Within r2SCAN, TiCo5S6 (P-31m) (remark: doubtful: the cell and its end members may not have kept one structure) is found to have an energy relative to the composition-weighted average of TiS and CoS in their P63/mmc forms of 23.24 meV/atom.